* Ta2N (P-31m), [1-100] axis strained uniaxially by -2.4%: r2SCAN+SOC theoretical band gap 0.00 eV; vs lab value: unstrained Ta2N (phase not stated): band gap = 0 eV (metallic, no gap)